{"formula": "step CH3OH* + Cl* → CH3O* + HCl* on Rh(211) with a preadsorbed Cl coverage of 5.6 nm⁻²", "case": "surface cell area 1.07 nm²", "xc": "r²SCAN+rVV10//rev-vdW-DF2", "remark": "the same calculation in rev-vdW-DF2 missed its lab check on clean surfaces' barriers; the slab's lower magnetic state isn't used; the clean surface's value is doubtful", "ΔETS relative to the clean surface (gas-phase reference for both) [eV]": 0.76}
{"formula": "reaction Ru(Me-amd)2(CO)2* → Ru(CH3NC(CH3)NCH2)(Me-amd)(CO)2* + H* on Ru(10-15) precovered with 10.6 B per nm²", "case": "1.69 nm² cell, Me-amd: N,N'-dimethylacetamidinate", "xc": "rev-vdW-DF2", "remark": "this method missed its lab check on clean surfaces' barriers; the barrier may be far too high, as the path may not begin at the reactant's lowest pose; the surface itself rearranges; the search may have missed a lower arrangement of the layer; it binds differently on the clean surface", "ΔETS relative to the clean surface (gas-phase reference for both) [eV]": 2.29}
{"formula": "reaction MoCp(CO)2(NO)* → MoCp(CO)2* + NO* on Mo(321) precovered with 6.6 CO per nm²", "case": "surface cell area 1.67 nm²", "xc": "optB88-vdW//rev-vdW-DF2", "remark": "the same calculation in rev-vdW-DF2 missed its lab check on clean surfaces' barriers; the saddle has no imaginary mode on a rigid slab; the layer rearranges into a higher form than its reference, and a lower one may exist; the clean surface's value is doubtful", "ΔETS relative to the clean surface (gas-phase reference for both) [eV]": 1.44}
{"formula": "hydrogen loss from adsorbed CH3OH (CH3OH* → CH2OH* + H*) on the Ir(211) slab carrying 1.6 preadsorbed C5H4Me groups per nm²", "case": "surface cell area 1.82 nm²", "xc": "optB88-vdW//rev-vdW-DF2", "remark": "the same calculation in rev-vdW-DF2 missed its lab check on clean surfaces' barriers; the clean surface's cell may differ in width", "ΔETS relative to the clean surface (gas-phase reference for both) [eV]": 0.24}